Simulation summary

Formula, System, Functional, Remark, Mean bond length from Ba to Cl [Å], Mean bond length from Ba to water [Å], Number of hydrogen bonds donated to the outer waters, Number of hydrogen bonds accepted from the outer waters
aqueous [BaCl(H2O)7]⁺ ion, "dodecahedral, singlet", B3LYP-D4/C-PCM with 12 explicit outer waters, a structure keeps a stray imaginary mode, 3.228, 2.863, 13, 7